Calculated properties

Within rev-vdW-DF2, MoPt2S6 [C2/m] is found to have a density of states within about 0.2 eV of the Fermi level of 0.385 states/eV per atom, a spin polarisation near the Fermi level of 24.26 % and a largest spin moment on one atom of 1.162 μB. Cu2Ge [P4/nmm] was studied in DFT-LDA, where its density of states within about 0.2 eV of the Fermi level equals 0.326 states/eV per atom and its energy relative to the Fm-3m structure equals -117.7 meV/atom. Within PBEsol+SOC, L12 SiU3 is found to have a density of states within about 0.2 eV of the Fermi level of 2.094 states/eV per atom and a mean Fermi velocity of 1.545 10⁵ m/s. Within r2SCAN+SOC, CdPt2Sc [P4/mmm] is found to have a density of states within about 0.2 eV of the Fermi level of 0.512 states/eV per atom and a mean Fermi velocity of 4.350 10⁵ m/s.